{"compound": "antiferrodistortive STO", "system": "palladium substituting for titanium (Pd_Ti), 1 of 8 replaced", "method": "SevenNet-0 (machine-learned potential)", "substitutional energy [eV]": 8.64}
{"compound": "A15 trivanadium silicide", "system": "nickel substituting for vanadium (Ni_V), 1 of 24 replaced", "method": "optB88-vdW", "remark": "doubtful: it includes the strain energy of another functional's geometry", "substitutional energy [eV]": -0.36}
{"compound": "Y2CSe", "space_group": "P63/mmc, hexagonal", "system": "silicon substituting for carbon (Si_C), 1 of 8 replaced", "method": "DFT (r2SCAN)", "substitutional energy [eV]": 0.81}
{"compound": "InGa7Te2Se6", "space_group": "P1, triclinic", "system": "sulfur substituting for tellurium (S_Te) (next to 1 Ga and 2 In), 1 of 4 replaced", "method": "r2SCAN+D3(BJ)", "remark": "doubtful: it includes the strain energy of another functional's geometry", "substitutional energy [eV]": -1.05}
{"compound": "BeHgS2", "space_group": "P-4m2, tetragonal", "system": "aluminum substituting for mercury (Al_Hg), 1 of 8 replaced", "method": "r2SCAN+SOC", "substitutional energy [eV]": -0.85}
{"compound": "HfPdSn", "space_group": "P63mc, hexagonal", "system": "scandium substituting for hafnium (Sc_Hf), 1 of 12 replaced", "method": "hybrid DFT (HSE06)", "substitutional energy [eV]": -0.77}
{"compound": "tetragonal tungsten(VI) oxide", "space_group": "P4/ncc, tetragonal", "system": "gold substituting for tungsten (Au_W), 1 of 8 replaced", "method": "r2SCAN+rVV10", "substitutional energy [eV]": 12.99}
{"compound": "Ba2CaSnSe4", "space_group": "P2/m, monoclinic", "system": "indium substituting for tin (In_Sn), 1 of 4 replaced", "method": "DFT-PBEsol", "substitutional energy [eV]": 0.53}
{"compound": "AuCu2InSn4", "space_group": "P-3m1, trigonal", "system": "nickel substituting for copper (Ni_Cu), 1 of 8 replaced", "method": "MACE-MPA-0 (machine-learned potential)", "substitutional energy [eV]": -0.50}
{"compound": "Pt3Bi2Se2", "space_group": "I213, cubic", "system": "lead substituting for platinum (Pb_Pt), 1 of 12 replaced", "method": "DFT-PBEsol", "substitutional energy [eV]": 1.42}
{"compound": "wolframite-type GaTaO4", "space_group": "P2/c", "system": "Na substituting for Ta, 1 in 8", "method": "SevenNet-l3i5 (machine-learned potential)", "substitutional energy [eV]": 12.02}
{"compound": "Ta2N", "space_group": "P-31m", "system": "Se substituting for N (site 2 of 2), 1 in 9", "method": "hybrid DFT (HSE06)", "substitutional energy [eV]": 5.43}
{"compound": "GaAl3P2Sb2", "space_group": "Cm, monoclinic", "system": "tin substituting for antimony (Sn_Sb) (site 2 of 2), 1 of 12 replaced", "method": "DFT-PBEsol", "remark": "doubtful", "substitutional energy [eV]": 0.83}
{"compound": "Ba2Pt4Ga3Sb", "space_group": "C222, orthorhombic", "system": "silver substituting for platinum (Ag_Pt) (site 1 of 3), 1 of 12 replaced", "method": "hybrid DFT (HSE06)", "substitutional energy [eV]": 1.24}
{"compound": "In2GaAs2Sb", "space_group": "P-3m1, trigonal", "system": "germanium substituting for gallium (Ge_Ga), 1 of 4 replaced", "method": "r2SCAN+rVV10", "remark": "doubtful: it includes the strain energy of another functional's geometry", "substitutional energy [eV]": 0.44}
{"compound": "Ti3O4", "space_group": "I4/mmm, tetragonal", "system": "fluorine substituting for oxygen (F_O) (4-fold site), 1 of 20 replaced", "method": "DFT-PBEsol", "substitutional energy [eV]": 0.98}
{"compound": "NbPd2Al3", "space_group": "P4/mmm, tetragonal", "system": "vanadium substituting for niobium, 1 of 4 replaced", "method": "DFT (r2SCAN)", "substitutional energy [eV]": 0.45}
{"compound": "Ta2PdS6", "space_group": "C2/m, monoclinic", "system": "iron substituting for palladium (Fe_Pd), 1 of 5 replaced", "method": "BEEF-vdW", "remark": "doubtful: it includes the strain energy of another functional's geometry", "substitutional energy [eV]": 0.48}
{"compound": "LaNi2In", "space_group": "Pmma, orthorhombic", "system": "mercury substituting for indium (Hg_In), 1 of 8 replaced", "method": "DFT (r2SCAN)", "substitutional energy [eV]": 0.22}
{"compound": "ZrRu2Sn", "space_group": "Fm-3m", "system": "Al substituting for Sn, 1 in 8", "method": "DFT-PBEsol", "substitutional energy [eV]": -0.40}
{"compound": "BaGa4O7", "space_group": "C2/c, monoclinic", "system": "fluorine substituting for oxygen (F_O) (site 3 of 4), 1 of 14 replaced", "method": "GAM", "remark": "doubtful: it includes the strain energy of another functional's geometry", "substitutional energy [eV]": 0.26}
{"compound": "Al2PSb", "space_group": "I-42d, tetragonal", "system": "tin substituting for antimony (Sn_Sb), 1 of 16 replaced", "method": "r2SCAN+rVV10", "substitutional energy [eV]": 1.66}
{"compound": "C40 tungsten disilicide", "system": "cadmium substituting for silicon (Cd_Si), 1 of 18 replaced", "method": "DFT (r2SCAN)", "remark": "doubtful", "substitutional energy [eV]": 2.10}
{"compound": "Mg3In", "space_group": "P63/mmc, hexagonal", "system": "lead substituting for indium (Pb_In), 1 of 12 replaced", "method": "rVV10", "remark": "doubtful: it includes the strain energy of another functional's geometry", "substitutional energy [eV]": 0.24}